| compound | space group | functional | result |
|---|---|---|---|
| BaCaOsO6 | #149 | r2SCAN+SOC | spin-splitting energy ΔE (VB) 0.00 meV; energy separation of the spin-split conduction bands 0.00 meV; spin-splitting parameter α of the conduction band 0.08 eV Å |
| C18H17ClO2S | #2 | r2SCAN+SOC | spin-splitting energy ΔE (VB) 0.00 meV; coefficient α of the SOC-induced valence-band spin splitting 0.00 eV Å; energy separation of the spin-split conduction bands 0.00 meV; spin-splitting parameter α of the conduction band 0.00 eV Å |
| stishovite (silicon(IV) oxide) | #136 | r2SCAN+SOC | spin-splitting energy ΔE (VB) 0.00 meV; coefficient α of the SOC-induced valence-band spin splitting 0.00 eV Å; energy separation of the spin-split conduction bands 0.00 meV; spin-splitting parameter α of the conduction band 0.00 eV Å |
| K2MgSnSe4 | #121 | r2SCAN+SOC | spin-splitting energy ΔE (VB) 0.00 meV; energy separation of the spin-split conduction bands 0.00 meV |
| Li2YBiS4 | #10 | r2SCAN+SOC | spin-splitting energy ΔE (VB) 0.00 meV; coefficient α of the SOC-induced valence-band spin splitting 0.00 eV Å; energy separation of the spin-split conduction bands 0.00 meV; spin-splitting parameter α of the conduction band 0.00 eV Å |
| Na9O2Br3 | #164 | r2SCAN+SOC | spin-splitting energy ΔE (VB) 0.00 meV; coefficient α of the SOC-induced valence-band spin splitting 0.00 eV Å; energy separation of the spin-split conduction bands 0.00 meV; spin-splitting parameter α of the conduction band 0.00 eV Å |
| La2AuGaTe5 | Cmc21 | r2SCAN+SOC | spin-splitting energy ΔE (VB) 7 meV; coefficient α of the SOC-induced valence-band spin splitting 0.71 eV Å; energy separation of the spin-split conduction bands 5 meV; spin-splitting parameter α of the conduction band 0.42 eV Å |
| SrHfTeO6 | P-31c | r2SCAN+SOC | spin-splitting energy ΔE (VB) 0.00 meV; coefficient α of the SOC-induced valence-band spin splitting 0.00 eV Å; energy separation of the spin-split conduction bands 0.00 meV; spin-splitting parameter α of the conduction band 0.00 eV Å |
| K2B2S5 | #62 | r2SCAN+SOC | spin-splitting energy ΔE (VB) 0.00 meV; coefficient α of the SOC-induced valence-band spin splitting 0.00 eV Å; energy separation of the spin-split conduction bands 0.00 meV; spin-splitting parameter α of the conduction band 0.00 eV Å |
| NaGaTeSe | #9 | r2SCAN+SOC | spin-splitting energy ΔE (VB) 17 meV; coefficient α of the SOC-induced valence-band spin splitting 0.34 eV Å; energy separation of the spin-split conduction bands 4 meV; spin-splitting parameter α of the conduction band 0.25 eV Å |
| SrSb2F12 | #2 | r2SCAN+SOC | spin-splitting energy ΔE (VB) 0.00 meV; coefficient α of the SOC-induced valence-band spin splitting 0.00 eV Å; energy separation of the spin-split conduction bands 0.00 meV; spin-splitting parameter α of the conduction band 0.00 eV Å |
| Li3RuH7 | P42/mnm | r2SCAN+SOC | spin-splitting energy ΔE (VB) 0.00 meV; coefficient α of the SOC-induced valence-band spin splitting 0.00 eV Å; energy separation of the spin-split conduction bands 0.00 meV; spin-splitting parameter α of the conduction band 0.00 eV Å |
| Li2HfTiIr2Sn2 | P-4m2 | r2SCAN+SOC | spin-splitting energy ΔE (VB) 12 meV; coefficient α of the SOC-induced valence-band spin splitting 0.20 eV Å; energy separation of the spin-split conduction bands 0.00 meV |
| Rb4Y3InO8 | #166 | r2SCAN+SOC | spin-splitting energy ΔE (VB) 0.00 meV; coefficient α of the SOC-induced valence-band spin splitting 0.00 eV Å; energy separation of the spin-split conduction bands 0.00 meV; spin-splitting parameter α of the conduction band 0.00 eV Å |
| Na2Mg3(SO4)3(OH)2·4H2O | Cmc21 | r2SCAN+SOC | spin-splitting energy ΔE (VB) 1 meV; energy separation of the spin-split conduction bands 0.00 meV |
| Ba9Ta2(N3)N9 | P-1 | r2SCAN+SOC | spin-splitting energy ΔE (VB) 0.00 meV; coefficient α of the SOC-induced valence-band spin splitting 0.00 eV Å; energy separation of the spin-split conduction bands 0.00 meV; spin-splitting parameter α of the conduction band 0.00 eV Å |